Calculated properties

| formula | space group | case | theory | local magnetic moment on the Co atom in charge state +1, within its PAW sphere [μB] | local magnetic moment on the Co atom in charge state 0, within its PAW sphere [μB] | local magnetic moment on the Co atom in charge state -2, within its PAW sphere [μB] |
|---|---|---|---|---|---|---|
| rhombohedral TiZrPb$_2$O$_6$ | R3m | $\mathrm{Co_{Ti}}$ defect | DFT-r2SCAN | 1.17 | 0.82 | 2.65 |